Simulation summary

| formula | symmetry | method | remark | result |
|---|---|---|---|---|
| orthorhombic tungsten dioxide | Pnma, no. 62 | optB88-vdW//rev-vdW-DF2 | not checked against measurements | ΔfG at T = 200 °C, harmonic, referenced to W(s) + O₂(g) at p(O₂) = 1 bar -1.855 eV per atom; ΔfG at T = 300 °C, harmonic, referenced to W(s) + O₂(g) at p(O₂) = 1 bar -1.792 eV per atom; ΔfG at T = 400 °C, harmonic, referenced to W(s) + O₂(g) at p(O₂) = 1 bar -1.729 eV per atom |
| τ-B₆Ni₂₃ | - | r²SCAN+rVV10//rev-vdW-DF2 | not checked against measurements | harmonic-level free energy change on formation from the elements at 200 °C -0.185 eV per atom; harmonic-level free energy change on formation from the elements at 300 °C -0.187 eV per atom; harmonic-level free energy change on formation from the elements at 400 °C -0.189 eV per atom |
| rock salt scandium nitride | - | r²SCAN+rVV10//rev-vdW-DF2 | not checked against measurements; counts from a magnetic state of an element, which rev-vdW-DF2 finds nonmagnetic | ΔfG at T = 200 °C, harmonic, referenced to Sc(s) + N₂(g) at p(N₂) = 1 bar -2.022 eV per atom; ΔfG at T = 300 °C, harmonic, referenced to Sc(s) + N₂(g) at p(N₂) = 1 bar -1.972 eV per atom; ΔfG at T = 400 °C, harmonic, referenced to Sc(s) + N₂(g) at p(N₂) = 1 bar -1.923 eV per atom |
| Ru₅Si₃ | Pbam, no. 55 | optB88-vdW//rev-vdW-DF2 | not checked against measurements | harmonic-level free energy change on formation from the elements at 200 °C -0.354 eV per atom; harmonic-level free energy change on formation from the elements at 300 °C -0.357 eV per atom; harmonic-level free energy change on formation from the elements at 400 °C -0.360 eV per atom |
| PZr₂ | Cmmm, no. 65 | RPBE//rev-vdW-DF2 | not checked against measurements | ΔGf(200 °C) in the harmonic approximation, relative to solid Zr and black P -1.061 eV per atom; ΔGf(300 °C) in the harmonic approximation, relative to solid Zr and black P -1.055 eV per atom; ΔGf(400 °C) in the harmonic approximation, relative to solid Zr and black P -1.049 eV per atom |
| alpha-platinum(IV) iodide | - | optB88-vdW//rev-vdW-DF2 | not checked against measurements | ΔfG at T = 200 °C, harmonic, referenced to Pt(s) + I2(g) at p(I2) = 1 bar -0.177 eV per atom; ΔfG at T = 300 °C, harmonic, referenced to Pt(s) + I2(g) at p(I2) = 1 bar -0.114 eV per atom; ΔfG at T = 400 °C, harmonic, referenced to Pt(s) + I2(g) at p(I2) = 1 bar -0.052 eV per atom |
| tetragonal hafnium dihydride | - | r²SCAN+rVV10//rev-vdW-DF2 | not checked against measurements | ΔfG at T = 200 °C, harmonic, referenced to Hf(s) + H₂(g) at p(H₂) = 1 bar -0.308 eV per atom; ΔfG at T = 300 °C, harmonic, referenced to Hf(s) + H₂(g) at p(H₂) = 1 bar -0.259 eV per atom; ΔfG at T = 400 °C, harmonic, referenced to Hf(s) + H₂(g) at p(H₂) = 1 bar -0.209 eV per atom |
| B13N2 | R-3m | RPBE//rev-vdW-DF2 | not checked against measurements; has imaginary modes; its phonons are doubtful | ΔGf at T = 200 °C, p(N₂) = 1 bar (harmonic, reference states: α-B, N₂ gas) -0.102 eV per atom; ΔGf at T = 300 °C, p(N₂) = 1 bar (harmonic, reference states: α-B, N₂ gas) -0.091 eV per atom; ΔGf at T = 400 °C, p(N₂) = 1 bar (harmonic, reference states: α-B, N₂ gas) -0.081 eV per atom |
| WOF3 | P212121 | optB88-vdW//rev-vdW-DF2 | not checked against measurements; open d shells are described poorly without a U | formation free energy at 200 °C, harmonic approximation, from elemental solid W plus O₂ and F₂ gases at 1 and 1 bar respectively -2.290 eV per atom; formation free energy at 300 °C, harmonic approximation, from elemental solid W plus O₂ and F₂ gases at 1 and 1 bar respectively -2.225 eV per atom; formation free energy at 400 °C, harmonic approximation, from elemental solid W plus O₂ and F₂ gases at 1 and 1 bar respectively -2.161 eV per atom |
| P₃Sc₇ | P6₃mc, no. 186 | optB88-vdW//rev-vdW-DF2 | not checked against measurements | ΔGf(200 °C) in the harmonic approximation, relative to solid Sc and black P -1.005 eV per atom; ΔGf(300 °C) in the harmonic approximation, relative to solid Sc and black P -1.003 eV per atom; ΔGf(400 °C) in the harmonic approximation, relative to solid Sc and black P -1.001 eV per atom |
| CoBr₂ (cobalt bromide) | P-3m1, no. 164 | optB88-vdW//rev-vdW-DF2 | not checked against measurements; open d shells are described poorly without a U | ΔfG at T = 200 °C, harmonic, referenced to Co(s) + Br₂(g) at p(Br₂) = 1 bar -0.337 eV per atom; ΔfG at T = 300 °C, harmonic, referenced to Co(s) + Br₂(g) at p(Br₂) = 1 bar -0.289 eV per atom; ΔfG at T = 400 °C, harmonic, referenced to Co(s) + Br₂(g) at p(Br₂) = 1 bar -0.241 eV per atom |
| tetragonal PdO | P42/mmc | r²SCAN+rVV10//rev-vdW-DF2 | not checked against measurements; counts from a falsely ferromagnetic state of an element | ΔfG at T = 200 °C, harmonic, referenced to Pd(s) + O₂(g) at p(O₂) = 1 bar -0.370 eV per atom; ΔfG at T = 300 °C, harmonic, referenced to Pd(s) + O₂(g) at p(O₂) = 1 bar -0.321 eV per atom; ΔfG at T = 400 °C, harmonic, referenced to Pd(s) + O₂(g) at p(O₂) = 1 bar -0.273 eV per atom |
| V4Zn5 | I4/mmm | RPBE//rev-vdW-DF2 | not checked against measurements | harmonic-level free energy change on formation from the elements at 200 °C -0.013 eV per atom; harmonic-level free energy change on formation from the elements at 300 °C -0.006 eV per atom; harmonic-level free energy change on formation from the elements at 400 °C 0.000 eV per atom |
| orthorhombic platinum hexafluoride | - | optB88-vdW//rev-vdW-DF2 | not checked against measurements; open d shells are described poorly without a U | ΔfG at T = 200 °C, harmonic, referenced to Pt(s) + F₂(g) at p(F₂) = 1 bar -0.895 eV per atom; ΔfG at T = 300 °C, harmonic, referenced to Pt(s) + F₂(g) at p(F₂) = 1 bar -0.832 eV per atom; ΔfG at T = 400 °C, harmonic, referenced to Pt(s) + F₂(g) at p(F₂) = 1 bar -0.769 eV per atom |
| fcc rhodium monohydride | - | optB88-vdW//rev-vdW-DF2 | not checked against measurements | ΔfG at T = 200 °C, harmonic, referenced to Rh(s) + H₂(g) at p(H₂) = 1 bar 0.192 eV per atom; ΔfG at T = 300 °C, harmonic, referenced to Rh(s) + H₂(g) at p(H₂) = 1 bar 0.215 eV per atom; ΔfG at T = 400 °C, harmonic, referenced to Rh(s) + H₂(g) at p(H₂) = 1 bar 0.237 eV per atom |
| CrB-type niobium monoboride | - | r²SCAN+rVV10//rev-vdW-DF2 | not checked against measurements | harmonic-level free energy change on formation from the elements at 200 °C -0.850 eV per atom; harmonic-level free energy change on formation from the elements at 300 °C -0.845 eV per atom; harmonic-level free energy change on formation from the elements at 400 °C -0.841 eV per atom |
| B2 rhodium aluminide | - | RPBE//rev-vdW-DF2 | not checked against measurements | harmonic-level free energy change on formation from the elements at 200 °C -1.042 eV per atom; harmonic-level free energy change on formation from the elements at 300 °C -1.037 eV per atom; harmonic-level free energy change on formation from the elements at 400 °C -1.033 eV per atom |
| zinc blende copper(I) bromide | - | optB88-vdW//rev-vdW-DF2 | not checked against measurements | ΔfG at T = 200 °C, harmonic, referenced to Cu(s) + Br₂(g) at p(Br₂) = 1 bar -0.295 eV per atom; ΔfG at T = 300 °C, harmonic, referenced to Cu(s) + Br₂(g) at p(Br₂) = 1 bar -0.266 eV per atom; ΔfG at T = 400 °C, harmonic, referenced to Cu(s) + Br₂(g) at p(Br₂) = 1 bar -0.236 eV per atom |
| spinel tricobalt tetroxide | - | optB88-vdW//rev-vdW-DF2 | not checked against measurements; open d shells are described poorly without a U | ΔfG at T = 200 °C, harmonic, referenced to Co(s) + O₂(g) at p(O₂) = 1 bar -0.990 eV per atom; ΔfG at T = 300 °C, harmonic, referenced to Co(s) + O₂(g) at p(O₂) = 1 bar -0.933 eV per atom; ΔfG at T = 400 °C, harmonic, referenced to Co(s) + O₂(g) at p(O₂) = 1 bar -0.877 eV per atom |
| skutterudite-type nickel triphosphide | - | RPBE//rev-vdW-DF2 | not checked against measurements | ΔGf(200 °C) in the harmonic approximation, relative to solid Ni and black P -0.293 eV per atom; ΔGf(300 °C) in the harmonic approximation, relative to solid Ni and black P -0.290 eV per atom; ΔGf(400 °C) in the harmonic approximation, relative to solid Ni and black P -0.287 eV per atom |
| D022 titanium trialuminide | - | r²SCAN+rVV10//rev-vdW-DF2 | not checked against measurements | harmonic-level free energy change on formation from the elements at 200 °C -0.409 eV per atom; harmonic-level free energy change on formation from the elements at 300 °C -0.403 eV per atom; harmonic-level free energy change on formation from the elements at 400 °C -0.396 eV per atom |
| PdF₃ (palladium trifluoride) | R-3c, no. 167 | optB88-vdW//rev-vdW-DF2 | not checked against measurements; counts from a falsely ferromagnetic state of an element; open d shells are described poorly without a U | ΔfG at T = 200 °C, harmonic, referenced to Pd(s) + F₂(g) at p(F₂) = 1 bar -1.090 eV per atom; ΔfG at T = 300 °C, harmonic, referenced to Pd(s) + F₂(g) at p(F₂) = 1 bar -1.032 eV per atom; ΔfG at T = 400 °C, harmonic, referenced to Pd(s) + F₂(g) at p(F₂) = 1 bar -0.974 eV per atom |
| high-temperature trivanadium pentoxide | - | r²SCAN+rVV10//rev-vdW-DF2 | not checked against measurements; open d shells are described poorly without a U | ΔfG at T = 200 °C, harmonic, referenced to V(s) + O₂(g) at p(O₂) = 1 bar -2.438 eV per atom; ΔfG at T = 300 °C, harmonic, referenced to V(s) + O₂(g) at p(O₂) = 1 bar -2.379 eV per atom; ΔfG at T = 400 °C, harmonic, referenced to V(s) + O₂(g) at p(O₂) = 1 bar -2.321 eV per atom |
| Ta₃N₅ (tantalum(V) nitride) | Cmcm, no. 63 | rev-vdW-DF2 | not checked against measurements | ΔfG at T = 200 °C, harmonic, referenced to Ta(s) + N₂(g) at p(N₂) = 1 bar -0.890 eV per atom; ΔfG at T = 300 °C, harmonic, referenced to Ta(s) + N₂(g) at p(N₂) = 1 bar -0.833 eV per atom; ΔfG at T = 400 °C, harmonic, referenced to Ta(s) + N₂(g) at p(N₂) = 1 bar -0.777 eV per atom |